Cr(BF4)F (C2); r2SCAN+rVV10; theoretical Eg (direct) 1.80 eV
LiCrMo2O8 (P2); r2SCAN+U; theoretical Eg (direct) 2.00 eV
hexagonal BeLiN (P63/mmc); r2SCAN+rVV10; theoretical Eg (direct) 4.53 eV
scheelite-type sodium technetate(VII) (I41/a); GGA-PBE; theoretical Eg (direct) 2.98 eV